formula  system  method  remark  net spin magnetic moment in charge state +4 [μB]
O vacancy with added 2 H near the interface of amorphous SiO2 on amorphous InGaZnO4 (model 2)  3.2 Å from interface 1 on the amorphous InGaZnO4 side  HSE06  one site in one model; the passivant doesn't stay bonded at the defect; the defect moves or rebonds away from this site; its depth differs with its charge  0.00